Al3InO4Cl4 (No. 42)
functional: DFT-LDA
V/N: 15 Å^3/atom

CdZn3Te2S2 (No. 38)
functional: DFT-LDA
reciprocal of the direction-averaged inverse hole effective mass: 0.199 m0

CoNiGe4 (No. 166), 5 GPa
functional: r2SCAN meta-GGA
a: 3.932 Å
cell length c: 19.29 Å
mass density: 7.870 g/cm3
average nearest-neighbor distance: 2.393 Å
shortest bond length from Co to its first coordination sphere: 2.381 Å
largest Co–ligand distance in the first coordination shell: 2.399 Å

GaCl2I (No. 2), 2 GPa
functional: r²SCAN+D3(BJ)
remark: without LO-TO splitting
highest Γ-point phonon frequency: 422 cm^-1

GaB2N2P (No. 119), 3 GPa
functional: TM
calculated E_gap: 0.8 eV

delafossite silver aluminate (No. 166), -1.5% equibiaxial strain in (10-10)
functional: DFT (PBEsol)
energy difference ΔE with respect to the unstrained lattice: 7.337 meV/atom
average in-plane stress (tensile positive): -6.999 GPa

MnRu2Bi (No. 71)
functional: HSE06 hybrid DFT
calculated E_gap: 0.0 eV

SnGeSi (No. 164), +3% equibiaxial strain in (0001)
functional: HSEsol
calculated E_gap: 0.0 eV